First-principles data

bare Pnma-NiSi(010) (shortest cell edge along b), surface Si atom (bonded to 4 Ni and Si, and to C of the adsorbate; 0.1 Å above the adsorbate-free surface's top heavy atom) beside intact adsorbed CF3, coverage 0.89 per nm²; r²SCAN+rVV10 (remark: the thin slab distorts; the surface is metastable, as it has a lower form; at best metastable, as a reacted form is lower); distance from Si to its nearest bonded Ni neighbour 2.27 Å; distance from Si to its farthest bonded Ni neighbor 2.42 Å; d(Si–Si) 2.47 Å; surface–adsorbate Si–C bond length 1.96 Å